Calculated properties

rutile cell of 8 TiO2 formula units in which silicon replaces 2 of the titanium atoms, single quasirandom supercell with Cm symmetry at zero stress by GGA-PBEsol (remark: not checked against measurements) -> calculated band gap 1.85 eV
the first intermediate in the aqueous cleavage of the Si-N bond of SiF3-N(SiH3)2 (a cluster model of silicon nitride) by NH2O⁻, 3 further explicit waters, etchant at 1 mol/L, associative path; at this point: adduct by B3LYP-D4/C-PCM -> Si-N distance (bond to the leaving group) 1.727 Å
gas-phase ion-pair formation e⁻ + Re(NMe2) → Re⁺ + NMe2⁻ + e⁻ by ωB97M-V//ωB97X-D3(BJ) (remark: not checked against measurements; unsure, as CCSD(T) disagrees) -> thermochemical threshold energy at 0 K 9.67 eV
bixbyite indium sesquioxide, mercury dopant on an indium site (Hg_In), lowest-energy configuration for each charge state by DD-r²SCAN (remark: the supercell may bias an open shell's anisotropy; not checked against measurements) -> slope of the formation energy with tensile biaxial strain in the (001) plane (charge 0, minimum over orientations) -66 meV/%, slope of the formation energy with tensile biaxial strain in the (001) plane (charge 0, maximum over orientations) -35 meV/%, slope of the formation energy with tensile strain under uniaxial stress along [110] (charge 0, minimum over orientations) -39 meV/%, slope of the formation energy with tensile strain under uniaxial stress along [110] (charge 0, maximum over orientations) 14 meV/%
the reaction CH3C(CH)O* + O* → CH3C(C)O* + OH* on Mo(321) by rev-vdW-DF2 (remark: this method missed its lab check) -> activation barrier from the separately adsorbed reactants 1.22 eV
the aqueous cleavage of the Sn-O bond of Sn(OH)3-OSn(OH)2CH3 (a cluster model of a tin-oxo resist) by F⁻, 3 further explicit waters, etchant at 1 mol/L, a path on which the metal first binds the new group by PBE0-D3(BJ)/SMD//B3LYP-D4 (remark: this method missed its lab check; the metal has fewer neighbors than in many solids, so may react far more easily than its film; the metal may hold too few waters; ωB97M-V's barriers on metals are below measured ones; forms with a further bridge, which can be much lower, were left out) -> Gibbs energy barrier at 25 °C (largest rise from the reactants or any minimum reached first) 38.3 kJ/mol, log10 of the Eyring rate per bond in s⁻¹ (25 °C, 1 mol/L of etchant) 6.1
bare (100) face of TiN, tricarbonyl(2,3-dimethylbutadiene)ruthenium adsorbed on a full inhibitor layer of ethanol (bound by EtOH → C2H5O* + ½ H2; 6.7 per nm²), less one molecule per cell,, A = 1.78 nm², P = 10 Pa by transition-state theory on rev-vdW-DF2//r²SCAN+rVV10 (remark: not checked against measurements; its electronic state is in doubt; with estimated vibrations) -> log10 of the equilibrium fractional coverage by the intact molecule, ignoring reactions (250 °C) -10.5
alpha-germanium, oxygen at an interstitial site (O_i), at the measured lattice, charge 0, C1 but nearly C2 symmetry, local vibrational mode: the highest of 2, an asymmetric Ge-O-Ge stretch by GGA-PBEsol -> harmonic wavenumber (64-site cell, one k-point) 795 cm-1
gaseous MoF4Cl2, name: dichlorotetrafluoromolybdenum by PBE0-D3(BJ)//ωB97X-D3(BJ) (remark: not checked against measurements) -> vertical ionization energy 12.32 eV, adiabatic ionization energy 11.01 eV, vertical electron affinity 4.13 eV, adiabatic electron affinity 4.47 eV, anion vertical detachment energy 4.73 eV
neutral Co atom interacting with a neutral Mo atom in vacuum, lowest potential curve found, separated-atom asymptote set to zero by scalar-relativistic CCSD(T) (remark: not checked against measurements; less sure, as one determinant describes the pair poorly) -> interaction energy (1.8 Å apart) 0.143 eV, interaction energy (2 Å apart) -0.297 eV
freestanding Hf0.5Zr0.5O2 membrane with (100) faces and 2 cation layers, derived from the centrosymmetric Pbcn polymorph, pristine surface, alternating planes of hafnium and zirconium, indexed using lattice parameters 4.9, 5.7 and 5.2 Å by r²SCAN+rVV10 (remark: not checked against measurements; the film left that phase as it relaxed, and what it became depends on the search) -> excess stress per face along the cell's 5.21 Å edge (positive if tensile) 0.63 N/m, excess stress per face perpendicular to the cell's 5.21 Å edge (positive if tensile) 2.66 N/m, magnitude of the shear excess stress per face along the cell's 5.21 Å edge 5.14 N/m
gas-phase reaction Zn(tfac)2 → Zn(tfac) + tfac, tfac: trifluoroacetylacetonato by a collision-limit estimate on ωB97M-V//PBE0-D3(BJ) (remark: not checked against measurements) -> log10 of an upper bound on the high-pressure rate constant in s⁻¹ (200 °C) -25.6, log10 of an upper bound on the high-pressure rate constant in s⁻¹ (300 °C) -17.4, log10 of an upper bound on the high-pressure rate constant in s⁻¹ (400 °C) -11.6
cobalt disilicide (CoSi2) (#225), isolated 3.1 nm thick (100) slab, 23 atomic planes thick, silicon outermost on each side by RPBE on rescaled r²SCAN geometries (remark: not checked against measurements) -> excess energy over the bulk crystal (0 K, surplus atoms referred to diamond Si) 0.083 eV/atom, excess energy per nominal surface area (0 K, surplus atoms referred to diamond Si) 1.60 J/m²
interstitial H near the interface of Al2O3 on As-terminated In0.5Ga0.5As(001), 9.2 Å into the In0.5Ga0.5As from interface 1, the upper As-terminated (001) face of In0.5Ga0.5As against Al2O3, bonded to 1 As + 1 In at charge +1, bonded to 1 Ga at charge -1, Fermi level at the VBM of In0.5Ga0.5As, against H2 molecules by r²SCAN (remark: one site in one model; not checked against measurements) -> formation energy (charge +1) 0.84 eV, formation energy (charge 0) 1.68 eV
HF/Si(100) at a coverage of 6.8 HF per nm², starting from the clean p(2×2) buckled-dimer surface, 1.18 nm² surface cell by r²SCAN+rVV10 (remark: a rebuilt layer, which a real surface needn't reach; from a provisional projection) -> mean ICOHP of the intact back bonds to Si before the modification (surface Si bonded to 1 H of the added atoms) -5.35 eV, mean ICOHP of the intact back bonds to Si after the modification (surface Si bonded to 1 H of the added atoms) -5.51 eV
Al3YN4 (#8), tin dopant on an aluminum site (Sn_Al), ordered compound, not a random alloy, Wyckoff site 2a, 4 × N at d_avg = 1.96 Å, Δμi = 0 for every element i (relative to the pure element) by HSE (remark: not checked against measurements) -> formation energy with Fermi level in mid gap 2.92 eV, most stable charge with Fermi level in mid gap 1 e, formation energy with Fermi level at valence band top (charge +1) 1.05 eV, formation energy with Fermi level at valence band top (charge -1) 6.66 eV
InGaZnO4 (amorphous), Ga atom (bonded to 5 O; to 4 O without the defect; 3.04 Å from the defect) at interstitial H (charge -1; as H on metal; nearest metals Ga at 1.7 Å, Zn at 1.7 Å, Ga at 3.0 Å, In at 3.3 Å and Ga at 3.4 Å) by r²SCAN (remark: such values missed their lab check; a learned potential made the glass; the structure isn't a minimum in HSE06; usually not the lowest form at this charge) -> quadrupole coupling C_Q of ⁷¹Ga 19.6 MHz, field-gradient asymmetry η 0.46
wurtzite AlN co-doped with Ga (4.17% of cation sites) and Lu (4.17% of cation sites), σ = 0, single SQS configuration, Al44Ga2Lu2N48 by r²SCAN+rVV10 -> longitudinal sound speed along c at open circuit 10.08 km/s
baddeleyite-type hafnium dioxide, ruthenium dopant on a hafnium site (Ru_Hf), charge +2, spin 1, about C1 symmetry, nucleus: O with 1 Ru at 1.98 Å and 2 Hf at 2.11 Å, 1.98 Å from the atom with the most spin by DD-PBE0 on HSE06 geometries -> isotropic ¹⁷O hyperfine coupling a -4.51 MHz, axial ¹⁷O hyperfine coupling b (A∥ = a + 2b) -4.44 MHz, quadrupole coupling eQVzz/h of ¹⁷O -6.63 MHz, net spin on the atom (in its Voronoi cell) 0.043 electrons
B interstitial at the coincidence-site-lattice interface between Al3Sc(111) and Ta-terminated TaN(0001) with the WC structure, solute coverage 1 atom per 0.87 nm², 1:4 coincidence cell, 0° rotation, TaN strained -1.6% and -1.6% by GGA-PBEsol (remark: the same calculation in r2SCAN missed its lab check; an idealized interface, with no sites tried inside the TaN; the conductor would break within itself first) -> Rice-Wang change in the work of separation per solute atom (negative if embrittling) (solute on the TaN fracture surface) -0.09 eV
α-germanium monotelluride (#160), copper dopant on a germanium site (Cu_Ge) by DD-RSH-CAM -> distance from the Cu atom to its nearest neighbour, Te (charge -1) 2.61 Å, displacement of the Cu atom from the lattice site (charge -1) 0.76 Å
the gas-phase reaction As(NiPr2)3 → AsH(NiPr2)2 + iPrN=CMe2 by ωB97M(2)//PBE0-D3(BJ) (remark: not checked against measurements) -> activation enthalpy at 298 K (one step) 263.2 kJ/mol
α-quartz SiO2 (P3221), Ag on Si's site, charge 0, spin 1/2, about C2 symmetry, nucleus: O with 1 Si at 1.61 Å and 1 Ag at 1.89 Å, 2.83 Å from the atom with the most spin, mean of 2 alike by HSE (remark: HSE06, which gave the structure, may spread the hole too far) -> net p spin on the atom (in its PAW sphere) -0.034 electrons
amorphous phase of HfAl2O5, one He atom, bottleneck in one glass cell, ring composition 4 Al + 4 O, center-to-nearest-atom distance 1.26 Å in the unperturbed host, shortest contact r(He···Al) = 1.84 Å by r²SCAN+rVV10 (remark: not checked against measurements; a learned potential made the glass; bonds of the glass change) -> barrier to permeation (highest point of the easiest path through the glass, relative to the free gas) 2.11 eV, barrier to diffusion (highest point of the easiest path through the glass, relative to the lowest site) 1.85 eV, zero-point correction to the barrier to permeation 0.09 eV